First-principles data

1. amorphous SiO2 with 4.1 OH per nm², reaction [C8H17O3P]H* + Hf(NMe2)4 → [C8H17O3P]Hf(NMe2)3* + HNMe2 (Hf(NMe2)4 = tetrakis(dimethylamido)hafnium) at a full inhibitor layer of octylphosphonic acid (bound by OctPO3H2 + OH* → PC8H18O3* + H2O; 4.1 per nm²), less one molecule per cell,, 1.45 nm² cell: r2SCAN+rVV10 (remark: not checked against measurements; a higher saddle may lie on the way; an unconfirmed saddle; one patch of a glass that a learned potential made; the reference layer relaxed to a lower form; the slab has a lower form) transition-state energy relative to the separated reactants -0.49 eV, transition-state energy relative to the adsorbed state 0.36 eV
2. OH-terminated a-MoO3 (4.1 OH/nm²) as a model for molybdenum native oxide, reaction Ru(tmm)(CO)3 → Ru(tmm)(CO)2* + CO (Ru(tmm)(CO)3 = tricarbonyl(trimethylenemethane)ruthenium) at a full inhibitor layer of pyridine (bound by pyridine → C5H4N* + H*; 2.0 per nm²), less one molecule per cell,, simulation cell cross-section 1.46 nm²: optB88-vdW//r2SCAN+rVV10 (remark: not checked against measurements; from a constrained structure, not a true saddle; one patch of a glass that a learned potential made) transition-state energy relative to the separated reactants 0.80 eV, transition-state energy relative to the adsorbed state 1.72 eV, transition-state destabilization by the inhibitor (positive if raised), inhibited minus uninhibited surface at their respective best sites 0.31 eV